Computed values

Nd3InS6 (Pnnm) by r2SCAN -> density 5.32 g/cm³